We ran r2SCAN+rVV10 on C13H13AgN2O2S (P-1) and found that its effective mass of holes in the a direction is 0.73 m₀.
We ran r2SCAN+rVV10 on C$_{38}$H$_{32}$O$_4$Si$_4$ (P$\bar{1}$, no. 2) and found that its m$_h$* (10° from a) is 2.5 m₀ and its hole effective mass m$_h$* at 10° from the b* axis is 10 m₀.
We ran r2SCAN+U on SrCaCo(PO$_4$)$_2$ (P$\bar{1}$, no. 2) and found that its hole effective mass at 14° from the b axis is 36 m₀.
When Ti$_2$NiPdSn$_2$ (Pm, no. 6) is calculated with r2SCAN meta-GGA, the m$_h$* along b is 1.1 m₀, the effective mass of holes in the a direction is 1.5 m₀ and the m$_h$* (⊥ ab plane) is 7.4 m₀.
When PuOCl$_4$ (I4/m, no. 87) is calculated with r2SCAN+rVV10, the hole effective mass in the ab plane is 9.2 m₀ and the hole effective mass along the c axis is 21 m₀.
When Na$_3$UGe$_2$Se$_6$ (C2/m, no. 12) is calculated with r2SCAN+rVV10, the effective mass of holes in the a direction is 0.69 m₀, the m$_h$* along b is 0.74 m₀ and the m$_h$* (⊥ ab plane) is 6.6 m₀.
We ran r2SCAN meta-GGA on KTlRuF$_6$ (I$\bar{4}$m2, no. 119) and found that its hole effective mass in the ab plane is 15 m₀.
We ran r2SCAN meta-GGA on Sm$_2$OSeF$_2$ (P6$_3$/m, no. 176) and found that its hole effective mass in the ab plane is 14 m₀ and its hole effective mass along the c axis is 1.1 m₀.
When Sc2O2Te (I4/mmm) is calculated with r2SCAN meta-GGA, the hole effective mass in the ab plane is 0.27 m₀ and the hole effective mass along the c axis is 7.4 m₀.
We ran r2SCAN+rVV10 on NaTl$_5$Br$_6$ (C2/m, no. 12) and found that its effective mass of holes in a direction inclined at 13° to [10$\bar{1}$] is 0.55 m₀, its effective mass of holes in a direction inclined at 12° to [101] is 1.1 m₀ and its m$_h$* along b is 1.6 m₀.
When CaFe$_3$F$_9$ (P2$_1$/m, no. 11) is calculated with r2SCAN+U, the effective mass of holes in a direction inclined at 22° to [10$\bar{1}$] is 47 m₀.
When C32H34N4O2 (P-1) is calculated with r2SCAN+rVV10, the m$_h$* (2° from a) is 20 m₀.
We ran r2SCAN+U on Sr$_4$MnF$_{10}$ (I4/m, no. 87) and found that its hole effective mass in the ab plane is 26 m₀ and its hole effective mass along the c axis is 8.7 m₀.
When NaLiSe (Pnma, no. 62) is calculated with r2SCAN meta-GGA, the effective mass of holes in the a direction is 0.63 m₀, the hole effective mass along the c axis is 1.9 m₀ and the m$_h$* along b is 3.2 m₀.
We ran r2SCAN meta-GGA on Ba$_3$Ga$_2$N$_4$ (C2/c, no. 15) and found that its hole effective mass m$_h$* at 15° from the (100) normal is 1.1 m₀, its valence-band hole effective mass at an angle of 15° to c is 1.8 m₀ and its m$_h$* along b is 5.1 m₀.
We ran r2SCAN+rVV10 on C$_{16}$H$_{14}$CaN$_2$O$_4$ (C2/c, no. 15) and found that its valence-band hole effective mass at an angle of 6° to c is 1.4 m₀ and its hole effective mass m$_h$* at 6° from the (100) normal is 1.6 m₀.
When C12H13N5O2S (P-1) is calculated with r2SCAN+rVV10, the m$_h$* (15° from a) is 10 m₀ and the effective hole mass along a direction tilted 14° from the normal to the a–b plane is 41 m₀.
We ran r2SCAN meta-GGA on K$_2$ReF$_6$ (P4$_2$/mnm, no. 136) and found that its hole effective mass in the ab plane is 38 m₀.
When Na2SrBiH (P4/mmm) is calculated with r2SCAN+rVV10, the hole effective mass in the ab plane is 0.23 m₀ and the hole effective mass along the c axis is 1.8 m₀.
We ran r2SCAN meta-GGA on KCoCdH$_6$ (P312, no. 149) and found that its hole effective mass in the ab plane is 21 m₀.
We ran r2SCAN+rVV10 on RbAgHCl$_3$ (C2/m, no. 12) and found that its m$_h$* along b is 0.91 m₀, its valence-band hole effective mass at an angle of 3° to c is 1.9 m₀ and its hole effective mass m$_h$* at 3° from the (100) normal is 14 m₀.
We ran r2SCAN meta-GGA on GaPO4 (I-4) and found that its hole effective mass in the ab plane is 8.1 m₀ and its hole effective mass along the c axis is 12 m₀.
We ran r2SCAN meta-GGA on monoclinic GaAlO3 (C2/m) and found that its m$_h$* (28° from a) is 2.2 m₀, its effective hole mass along a direction tilted 28° from the normal to the a–b plane is 4.0 m₀ and its m$_h$* along b is 6.7 m₀.
We ran r2SCAN+rVV10 on RbCdGeAs$_2$ (P$\bar{1}$, no. 2) and found that its effective hole mass along a direction tilted 12° from the normal to the a–b plane is 0.39 m₀, its hole effective mass at 3° from the b axis is 1.6 m₀ and its hole effective mass m$_h$* at 3° from the (100) normal is 19 m₀.